Simulation summary

Crystal & Case & Theory & Result \\
\hline
HCHO adsorbed on Ru(0001) precovered with 1.3 dmpd per nm² & 1.59 nm² cell, dmpd: 2,4-dimethylpentadienyl & rev-vdW-DF2 & shortest bond from adsorbate C to surface Ru 2.14 Å; shortest bond from adsorbate O to surface Ru 2.15 Å; longest C-H bond length within the adsorbate 1.11 Å; C-O bond length within the adsorbate 1.42 Å \\
CCO on the Al/Ru-terminated (110) surface of RuAl & - & rev-vdW-DF2 & shortest bond from adsorbate C to surface Ru 2.05 Å; shortest bond from adsorbate C to surface Al 2.08 Å; C-C bond length within the adsorbate 1.32 Å; C-O bond length within the adsorbate 1.17 Å \\